DFT results

compound	symmetry	case	method	remark	specific surface energy [J/m2]
TaO(AsO$_4$)	Pnma	(100) surface plane	r²SCAN	may be polar	1.60
(001) Y$_2$Ru$_2$Al surface	I4/mmm	-	r²SCAN	-	0.65
(102) AcPt$_2$Si$_2$ surface	P4/nmm	-	r²SCAN	perhaps lowered by a distortion	1.19
InOF	Fddd	(110) surface, another cut	r²SCAN	may be polar	1.27
(311) zincblende gallium antimonide surface	-	-	r2SCAN+rVV10	-	0.76
(11$\bar{2}$2) Ta$_6$N$_2$H surface	P$\bar{3}$1m	-	r²SCAN	-	2.71
K3W2Co4As6	C2/m	(001) surface, another cut	r²SCAN	-	0.66
Nb5Si3	I4/mcm	(101) surface	GGA-PBE	-	2.52